DFT results

| formula | symmetry | functional | remark | result |
|---|---|---|---|---|
| Na2O | Fm-3m | r²SCAN+rVV10 | - | net spin moment 0.0 Bohr magnetons per atom |
| Rh2Sn | Pnma | r2SCAN | the magnetic order is undecided | maximum atomic magnetic moment μ_max 0.21 Bohr magnetons; saturation magnetisation μ_0M_s 0.08 T; absolute DOS spin polarization at EF 25 %; ferromagnetic stabilization energy relative to the lowest competing magnetic order 4 meV per magnetic atom |
| Rb2LiYI6 | Fm-3m | r2SCAN | - | crystallographic density Dx 4.01 g/cc; energy relative to competing phases 30 meV atom⁻¹; E_coh 3.08 eV per atom |
| LaZnGeO | P4/nmm | r2SCAN | - | E_form -1.8 eV per atom |